Computed values

WAs2Te2 [P3m1] was studied in optB86b-vdW, where its net spin moment equals 0.00 μB per atom. Ta3Mo3N4 [P4mm] was studied in r²SCAN+rVV10, where its net spin moment equals 0.00 μB per atom. Cu24PbGe7 [Imm2] was studied in r2SCAN meta-GGA, where its net spin moment equals 0.00 μB per atom. Cu2CdSi3Se8 [C2] was studied in r2SCAN meta-GGA, where its net spin moment equals 0.00 μB per atom. Within r²SCAN+U, 4H-strontium manganite [P63/mmc] is found to have a net spin moment of 0.00 μB per atom. MnRh2Zn [Fm-3m] was studied in r2SCAN meta-GGA, where its net spin moment equals 0.00 μB per atom. Within r2SCAN meta-GGA, In9Ga4BiP12 [R3] is found to have a net spin moment of 0.00 μB per atom. BaCaH4 [P4/nmm] was studied in r2SCAN meta-GGA, where its net spin moment equals 0.00 μB per atom. Within r2SCAN meta-GGA, Sc6W3Sn2C6 [P-31m] is found to have a net spin moment of 0.00 μB per atom. Within r2SCAN meta-GGA, La5Ni2Pd2In [P2/m] is found to have a net spin moment of 0.00 μB per atom. Within r2SCAN meta-GGA, ZnPt2O6 [P42/mnm] is found to have a net spin moment of 0.00 μB per atom. Sn7Ge3O20 [P2/c] was studied in r2SCAN meta-GGA, where its net spin moment equals 0.00 μB per atom.